DFT results

Pb4OSe3 in P4/nmm, #129 by r2SCAN+rVV10 => formation energy -0.8 eV per atom
LiTl2ScCl6 in Fm-3m by r2SCAN+rVV10 => formation energy -2.0 eV per atom
TiCuGa intermetallic in P63/mmc, #194 by r2SCAN => formation energy -0.4 eV per atom
α-SnSe by vdW-DF-cx => formation energy -0.5 eV per atom; vs experimental value: formation enthalpy -86.4 kJ/mol